First-principles data

## isolated slab with 6 metal-atom layers built from bulk ferroelectric Pca21 HfO₂ in the (100) orientation, polar direction c, 3 O → 2 N exchanges at a density of 1 per 25 Å² on each side
r²SCAN+rVV10 results
remark: not checked against measurements
surface stress along the cell's 5.01 Å edge (positive if tensile): -2.78 N/m
surface stress perpendicular to the cell's 5.01 Å edge (positive if tensile): -1.62 N/m
magnitude of the shear surface stress along the cell's 5.01 Å edge: 4.94 N/m